DFT results

PET-OMat-S (machine-learned potential) predicts that HfTiVS4Te2 (space group Cm) (remark: doubtful: it includes the strain energy of another functional's geometry) has an alloy formation enthalpy from the C2/m parent compounds Hf$_{2}$VS$_{4}$Te$_{2}$ and Ti$_{2}$VS$_{4}$Te$_{2}$ of 13.17 meV/atom.